## Al3Ga2In2N7 (R3m)
MACE-MPA-0 (machine-learned potential) results
B0: 160 GPa

## Li3Ba3SbBi2 (P-62m)
DFT-r2SCAN results
B0: 29 GPa